ScZrIr2 (Cmmm) by MACE-MPA-0 (machine-learned potential) (remark: doubtful: it relaxed to a cell whose proportions differ from the given one's by over 8%; without LO-TO splitting) → highest optical phonon frequency at Γ 224 cm⁻¹
Ba2ScFeO6 (Fm-3m) by HSE06 (remark: not the ground state; without LO-TO splitting) → highest optical phonon frequency at Γ 703 cm⁻¹